{"formula": "P6₃mc AlN(101̄0)/P4₂/mnm IrO₂(110) stack", "xc": "r2SCAN+rVV10", "remark": "this method missed its lab check", "electronic permittivity of the film along the normal": 4.20}
{"formula": "P21212 Pd7Se4(110) on I4/m Ba2CaWO6(101)", "xc": "r2SCAN+rVV10 with HSE06 band edges", "remark": "this method failed a lab check: a barrier's change between two metals on one substrate", "electron barrier [eV]": 2.11, "hole barrier [eV]": 2.13}
{"formula": "F4̄3m ScPdSb(110) contacted by Fm3̄m PtIn₂(110)", "xc": "r2SCAN+rVV10 with HSE06 band edges", "remark": "this method failed a lab check: a barrier's change between two metals on one substrate", "electron barrier [eV]": 0.45, "hole barrier [eV]": -0.05}
{"formula": "RuAl(110)/bixbyite-structured In₂O₃(110)", "xc": "r2SCAN+rVV10 with HSE06 band edges", "remark": "the interface didn't stay intact", "electron barrier [eV]": -0.43}